MnVO₄ (Imma) by r²SCAN+U -> MFP above which phonons contribute half of κL at room temperature from the Boltzmann transport equation with r²SCAN+U 28.8 nm, r2SCAN+U BTE 4ph share of heat-carrying phonon scattering at room temperature 11.1 %, enhancement of lattice thermal conductivity by isotopic purification at room temperature (r2SCAN+U) 0.08 %
spinel ZnSc₂Se₄, temperature: 600, carriers: electrons, doping: 19 by AMSET, without screening, in r²SCAN with spin-orbit coupling -> AMSET-calculated electron mobility μe at 600 K 48 cm² V⁻¹ s⁻¹, n-type Seebeck coefficient S (10¹⁹ cm⁻³, 600 K, AMSET) -217 uV/K, (S²σ)_max (n-type, T = 600 K, AMSET) 3.7 μW/(cm K²)